Calculations on TaMoFe4 (P-3m1, no. 164) with PBEsol (remark: doubtful) yield a lattice constant a of 4.656 Å, a lattice constant c of 7.688 Å, a density of 11.51 g/cm³, a mean distance to the nearest neighbour of 2.436 Å, a shortest distance from Mo to its first shell of neighbours of 2.724 Å and a longest distance from Mo to its first shell of neighbours of 2.856 Å. Calculations on TiSn2NbSe8 (P3m1) with r²SCAN+D3(BJ) yield a volume of 24.2 Å³/atom.